Simulation summary

Formula; Symmetry; System; Functional; Remark; Result
Cr2NbB4; Immm; -; MACE-MPA-0 (machine-learned potential); -; softest optical mode frequency at q = 0 (negative if unstable) 206.4 cm-1
H4PbNCl3; R3; -; r2SCAN meta-GGA; -; theoretical lowest direct bandgap 3.295 eV
TiTa4SSe9; R3m; -; rVV10; -; V/N 22.6 Å3/atom
WTiSi2C4; P3m1; P3m1 order with 30% unlike pairs; MS-B86bl; doubtful: it includes the strain energy of another functional's geometry; ΔHf 0.11 eV atom⁻¹